AlB2-type MoB2; DFT-PBEsol; density 7.530 g/cm³; mean distance to the nearest neighbour 1.960 Å; mean distance from Mo to its 12 nearest neighbours 2.394 Å [measured: density 7.78 g/cm³ (hexagonal, theoretical density)]
cubic ordered Si0.125Ge0.875 (P-43m); DFT-PBEsol; density 4.932 g/cm³; mean distance to the nearest neighbour 2.434 Å; lattice constant a 5.653 Å; mean distance from Ge to its 4 nearest neighbours 2.452 Å; mean distance from Si to its 4 nearest neighbours 2.420 Å
tetragonal In10AlGaN12 (I-42m); DFT-PBEsol; density 6.671 g/cm³; mean distance to the nearest neighbour 2.101 Å; lattice constant a 4.886 Å; lattice constant c 29.47 Å; mean distance from Al to its 4 nearest neighbours 1.942 Å; mean distance from Ga to its 4 nearest neighbours 2.006 Å
ZrTiSeS3 (Amm2); DFT-PBEsol; density 4.035 g/cm³; mean distance to the nearest neighbour 2.447 Å; lattice constant a 3.542 Å; lattice constant b 8.442 Å; lattice constant c 8.650 Å; mean distance from S to its 3 nearest neighbours 2.471 Å
monoclinic TiCrFe2S4 (P2/m); DFT-PBE; density 4.838 g/cm³; mean distance to the nearest neighbour 2.421 Å; mean distance from Ti to its 6 nearest neighbours 2.463 Å; mean distance from Cr to its 6 nearest neighbours 2.424 Å
rhombohedral CoIrNi2Si8 (R-3m); DFT-PBEsol; density 6.116 g/cm³; mean distance to the nearest neighbour 2.319 Å; lattice constant a 3.841 Å; lattice constant c 37.82 Å; mean distance from Co to its 8 nearest neighbours 2.312 Å; mean distance from Ir to its 8 nearest neighbours 2.424 Å
triclinic Si4GeC3 (P1); DFT-PBEsol; density 3.444 g/cm³; mean distance to the nearest neighbour 1.845 Å; lattice constant a 5.073 Å; lattice constant b 6.256 Å; lattice constant c 11.07 Å; mean distance from Ge to its 4 nearest neighbours 2.120 Å
SnPb3SeS3 (Pm-3m); DFT-PBE; density 6.952 g/cm³; mean distance to the nearest neighbour 3.012 Å; lattice constant a 6.024 Å; mean distance from Pb to its 6 nearest neighbours 3.012 Å; mean distance from Sn to its 6 nearest neighbours 3.012 Å
triclinic Ta5NbC2N (P1); DFT-PBE; density 13.86 g/cm³; mean distance to the nearest neighbour 2.175 Å; lattice constant a 4.945 Å; lattice constant b 5.380 Å; lattice constant c 5.384 Å; mean distance from N to its 6 nearest neighbours 2.174 Å
InGa2Al3As6 (Cm); DFT-PBEsol; density 4.606 g/cm³; mean distance to the nearest neighbour 2.463 Å; lattice constant a 7.026 Å; lattice constant b 12.17 Å; lattice constant c 7.017 Å; β of the conventional cell 109.5 °
monoclinic InGaAl2O6 (Cm); DFT-PBE; density 4.975 g/cm³; mean distance to the nearest neighbour 1.865 Å; lattice constant a 12.47 Å; lattice constant b 3.093 Å; lattice constant c 5.947 Å; β of the conventional cell 103.2 °
trigonal Ba2SrSi6N2O12 (P3); DFT (r2SCAN); density 4.031 g/cm³; mean distance to the nearest neighbour 1.766 Å; lattice constant a 7.493 Å; lattice constant c 6.361 Å; mean distance from Ba to its 6 nearest neighbours 2.812 Å; mean distance from Sr to its 6 nearest neighbours 2.745 Å
monoclinic In2GaAlN4 (Cm); DFT (LDA); density 6.218 g/cm³; mean distance to the nearest neighbour 1.958 Å; lattice constant a 12.14 Å; lattice constant b 3.300 Å; lattice constant c 5.757 Å; β of the conventional cell 117.7 °
cubic ordered Na0.75Li0.25F (Pm-3m); DFT-PBE; density 2.615 g/cm³; mean distance to the nearest neighbour 2.293 Å; lattice constant a 4.586 Å; mean distance from Li to its 6 nearest neighbours 2.293 Å; mean distance from Na to its 6 nearest neighbours 2.293 Å
In2SbAs (P-4m2); DFT-PBE; density 5.365 g/cm³; mean distance to the nearest neighbour 2.748 Å; mean distance from As to its 4 nearest neighbours 2.718 Å; mean distance from Sb to its 4 nearest neighbours 2.840 Å
trigonal WMoTeS3 (P3m1); rVV10; density 6.857 g/cm³; mean distance to the nearest neighbour 2.499 Å; lattice constant a 3.301 Å; lattice constant c 12.92 Å; mean distance from Te to its 3 nearest neighbours 2.740 Å; mean distance from S to its 3 nearest neighbours 2.452 Å